Task: estimate the DFT (r2SCAN) result for the (132) TiSnF₆ surface (No. 9).
Answer: surface energy per unit area 0.22 J m⁻²